Simulation summary

Q: What does r²SCAN give for the (0 1 0) FeCo₆Ga₅ surface [Cmmm] (t_film = 12.1 Å) (remark: doubtful)?
A: The WF is 4.64 eV.

Q: What does HSE06 give for the (112̄0) PdNi₅ surface [P6̄m2] (t_film = 3.8 Å)?
A: The WF is 4.27 eV.

Task: estimate the v2-sregTM result for the (100) surface of ZrAu2Al2 [P4/nmm] (4.1 Å film).
Answer: WF 4.27 eV

Task: estimate the MS-PBEl result for the (101̄0) Mg₆PtAg₂ surface [P3̄m1] (t_film = 4.1 Å) (remark: doubtful).
Answer: WF 3.35 eV

Task: estimate the HSE06 result for the (1 0 0) La₅NiTe₂ surface [Pbam] (t_film = 8.1 Å).
Answer: WF 2.73 eV

Task: estimate the LDA result for the (1 0 1) Y₅Sn₃ surface [I4/mcm] (t_film = 8.1 Å).
Answer: WF 3.59 eV

Q: What does PBEsol+D3 give for the (112̄0) SrAuP surface [P6̄m2] (t_film = 10.6 Å)?
A: The WF is 3.50 eV.

Q: What does HSE06 give for the (0001) surface of V4Mo3 [R-3m] (18.6 Å film)?
A: The WF is 3.84 eV.

Task: estimate the optPBE-vdW result for a (0001) thin film of Ni₂AgIn₂ (thickness t ≈ 10 Å (ordered-cell indices), Bi substitution at the outermost In sites).
Answer: WF 4.15 eV

Q: What does SG4 give for the (112̄0) Sr₂PdAl surface [R3m] (t_film = 13.1 Å)?
A: The WF is 2.78 eV.

Q: What does HISS give for the (1 0 0) Pt₄In surface [I4/m] (t_film = 9.4 Å)?
A: The WF is 5.04 eV.

Q: What does HSE06 give for the (11-20) surface of Cr2SbTe6 [P-31m] (14.0 Å film) (remark: not the ground state)?
A: The WF is 5.17 eV.

Q: What does r2SCAN+D3(BJ)-ATM give for the (101̄1) Ag₃CuIn₃ surface [P6₃/mmc] (t_film = 7.6 Å)?
A: The WF is 4.05 eV.

Task: estimate the HSE12s result for the (101̄0) Zr₂V₃Ir surface [P6₃/mmc] (t_film = 4.4 Å).
Answer: WF 3.49 eV

Q: What does r²SCAN give for the (110) surface of AgCu [P4/mmm] (6.1 Å film)?
A: The WF is 4.46 eV.

Task: estimate the r²SCAN result for the (0 0 1) FeCo₄Ni₇ surface [P1̄] (t_film = 6.0 Å).
Answer: WF 4.99 eV